We ran transition-state theory on RPBE//r²SCAN+rVV10 on the etch step (*N)SnF3 + HCl(g) → *NH + SnClF3(g) (HCl breaking the last Sn-N back bond; once the site has reacted with 2 HF; Sn in place of the reacting Si atom; the site also has a dative bond to *NH; the site also has a dative bond to *NH2) on β-Si3N4(0001) with 6.0 NH2 and 6.0 NH per nm² (1.50 nm² cell) (remark: r2SCAN+rVV10 missed its lab check on barriers; a higher saddle may lie on the way; the saddle covers only a later part of the step) and found that its log₁₀ of the barrier-crossing rate (s⁻¹ per free site) from the gas phase at 250 °C and 1 Torr is -6.4 and its log₁₀ of the barrier-crossing rate (s⁻¹ per free site) from the gas phase at 600 °C and 1 Torr is -3.0.
When the etch step (*Si)SiCl3 → *SiCl + SiCl2(g) (SiCl2 leaving; once the site has reacted with 2 HCl) on hydrogen-terminated silicon (110) with one Si-H bond per top-layer atom (1.25 nm² cell) is calculated with r²SCAN+rVV10 (remark: this method missed its lab check on desorption; may include the relief of strain in an etched pit; other bonds change too), the desorption energy of the gas-phase product is 0.38 eV.
We ran HSE06 + transition-state theory with r²SCAN prefactors on an O vacancy in amorphous InGaZnO4 of low density (5.53 g/cm³) (168-atom sample no. 3) (remark: a learned potential made the glass; not checked against measurements; corrected for the glass's own relaxation) and found that its log10 of the effective defect diffusivity in cm²/s at 100 °C, Fermi level at the conduction band minimum, including trapping at charge 0 is -17.7, its log10 of the effective defect diffusivity in cm²/s at 200 °C, Fermi level at the conduction band minimum, including trapping at charge 0 is -14.3, its log10 of the effective defect diffusivity in cm²/s at 300 °C, Fermi level at the conduction band minimum, including trapping at charge 0 is -12.1 and its log10 of the effective defect diffusivity in cm²/s at 400 °C, Fermi level at the conduction band minimum, including trapping at charge 0 is -10.6.
We ran rev-vdW-DF2 on Pd adatom on freestanding monolayer 1T-ZrSe$_2$ (remark: not checked against measurements) and found that its E^f[D^0] with fcc Pd as the Pd reservoir is 0.40 eV.
We ran r2SCAN on a tantalum interstitial defect in GaN (gallium(III) nitride) (net spin 0 μB at charge +3 and 1 μB at charge +2) (remark: the same atoms are lower as another defect; such energies were too low in their lab check) and found that its vertical absorption energy for exciting an electron from the defect at charge +2 to the conduction band is 1.25 eV and its vertical PL energy, valence band hole captured by the defect at q = +2 is 1.12 eV.
We ran RPBE//rev-vdW-DF2 on *Al(C$_2$H$_5$)$_3$ → *Al(C$_2$H$_5$)$_2$ + *C$_2$H$_5$ on CoAl(110) (Al/Co-terminated, Co precoverage 17.6 nm⁻²) (0.91 nm² cell) (remark: the barrier may be far too high, as the path may not begin at the reactant's lowest pose; may include the slab's own magnetism; the barrier may be far too high, as the top wasn't joined to the reactant; the barrier may be too low, as DFT didn't follow the whole path; no saddle, as the path falls straight to the products) and found that its maximum energy along the proposed reaction path, relative to the gas-phase reactant is 1.32 eV.
When AlSb (aluminum antimonide) (F$\bar{4}$3m, no. 216) (in tension along [100], other stresses relaxed) is calculated with r2SCAN, the ε$_{trans}$ along [010] at ε$_{axial}$ = +1% is -0.3 %, the ε$_{trans}$ along [010] at ε$_{axial}$ = +2.5% is -0.8 %, the ε$_{trans}$ along [010] at ε$_{axial}$ = +5% is -1.5 %, the ε$_{trans}$ along [010] at ε$_{axial}$ = +7.5% is -2.1 %, the ε$_{trans}$ along [010] at ε$_{axial}$ = +10% is -2.7 % and the ε$_{trans}$ along [010] at ε$_{axial}$ = +12.5% is -3.2 %.
When an ordered monolayer of the carboxylic acid C19H38O2 (R-COOH → RCOO* + H*, R = octadecyl, H* on a surface anion) on adsorbate-free rutile-type GeO$_2$(110) is calculated with BEEF-vdW on rev-vdW-DF2 geometries (remark: this kind of calculation missed its lab check; sensitive to the slab's thickness), the surface coverage that minimizes the energy per molecule (out of 2.8, 3.74 and 4.2) is 3.74 molecules/nm².
When vacancy-mediated migration of silver in IrSi (iridium monosilicide) (Pnma, no. 62) (on Ir's site, paired with a vacancy of Ir, axes b < a < c) is calculated with r2SCAN, the Bader charge of Ag in the lowest-energy configuration is -0.11 e, the magnetic moment of Ag in the lowest-energy state is 0 μ_B, the relaxation volume Ω$_{rel}$ of the lowest-energy state is 0.0 Å3, the shortest Ag-Si distance in the lowest-energy state is 2.53 Å and the shortest Ag-Ir distance in the lowest-energy state is 2.79 Å.
When the homogeneous gas reaction Ta(CH$_3$)$_3$Cl$_2$ + SiCl$_3$ → Ta(CH$_3$)$_3$Cl + SiCl$_4$ (abstraction route) is calculated with collision-limit rate theory on PBE0-D3(BJ)//ωB97X-D3(BJ) (remark: not checked against measurements; no saddle was found, and the real rate may be far lower; a second search found a slower path, over a saddle; strong spin-orbit coupling is left out), the base-10 logarithm of an upper limit to the limiting high-pressure rate constant k$_∞$ in cm³ molecule⁻¹ s⁻¹ at 100 °C is -9.6, the base-10 logarithm of an upper limit to the limiting high-pressure rate constant k$_∞$ in cm³ molecule⁻¹ s⁻¹ at 200 °C is -9.6, the base-10 logarithm of an upper limit to the limiting high-pressure rate constant k$_∞$ in cm³ molecule⁻¹ s⁻¹ at 300 °C is -9.5 and the base-10 logarithm of an upper limit to the limiting high-pressure rate constant k$_∞$ in cm³ molecule⁻¹ s⁻¹ at 400 °C is -9.5.
When a pair made of carbon at the silicon position and sulfur at the oxygen position in low quartz (silicon dioxide) (charge -1, spin 1/2, about C1 symmetry, nucleus: S with 1 Si at 1.97 Å, part of the defect, 3.05 Å from the atom with the most spin) is calculated with HSE06 (remark: a lower, rearranged state exists; the isotropic part lacks core polarization), the sulfur-33 hyperfine interaction principal value closest to zero is 6.89 MHz, the intermediate-magnitude principal value of the ³³S hyperfine tensor is 6.97 MHz and the ³³S A-tensor eigenvalue with the largest absolute value is 8.53 MHz.
When a pair made of aluminum at the titanium position and a vacancy on the oxygen sublattice in tetragonal strontium titanium oxide (charge +1, on the O site with 2 Ti at 1.96 Å and 4 Sr at 2.76 Å, atom: O with 1 Al at 1.78 Å, 1 Ti at 1.93 Å and 4 Sr at 2.75 to 2.80 Å, 1.8 Å from the defect) is calculated with PBEsol ΔSCF on r²SCAN geometries (remark: such values missed their lab check), the O 1s BE shift referenced to the same crystallographic site in the pristine host is 0.38 eV and the O 1s core-level shift with respect to the site-averaged pristine bulk value is 0.39 eV.
We ran RPBE ΔSCF on r²SCAN+rVV10 geometries on an In atom (in C2H6In; bonded to 2 C, and to 2 Co of the surface) of the adsorbed product of the step InMe3 → InMe2* + Me* on uncovered (0001) face of cobalt (coverage 1.19 per nm²) (remark: its lab check passed, but had no case like this; its calibration, in a metal, may not carry over; the product may have lower forms) and found that its BE(In 3d5/2) relative to the Fermi edge with single-line experimental calibration is 443.61 eV.
When Ga on Al's site next to Zr on Al's site in α-Al2O3 (R-3c) (in its lowest form at each charge) is calculated with HSE06 (remark: not checked against measurements), the algebraically smallest eigenvalue of P$_{ij}$, the elastic dipole tensor, in the +1 charge state with E$_F$ at the valence-band edge (positive if the crystal expands) is 20.8 eV, the middle eigenvalue of the elastic dipole tensor, charge state +1, E$_F$ at the valence band maximum (positive for lattice expansion) is 20.8 eV and the P$_1$ in the +1 charge state for E$_F$ = E$_v$ (elastic dipole principal values ordered P$_1$ ≥ P$_2$ ≥ P$_3$, positive for dilatation of the crystal) is 23.0 eV.
When interstitial hydrogen near the interface of an Al$_2$O$_3$ layer on As-terminated GaAs(001) (7.3 Å into the GaAs from interface 2, the lower As-terminated (001) face of GaAs against Al2O3, bonded to 1 As + 1 Ga at charge +1, bonded to 1 Ga at charge -1) is calculated with HSE06 (remark: one site in one model; a metastable level; this method missed its lab check), the defect transition level (+1/0) above E$_V$ of GaAs is 1.10 eV, the depth of the (+1/0) level below the GaAs conduction band minimum is 0.15 eV, the +1/0 trap level above the valence band edge of amorphous Al$_2$O$_3$ is 4.79 eV and the energy from the +1/0 transition level up to the amorphous Al$_2$O$_3$ CBM is 0.64 eV.
When the gas-phase dissociative ionization e⁻ + RhCp(NH3) → Rh(NH3) + Cp⁺ + 2 e⁻ is calculated with CCSD(T)//ωB97X-D3(BJ) (remark: not checked against measurements; spin-contaminated), the E$_{th}$ (thermochemical, 0 K) is 12.03 eV.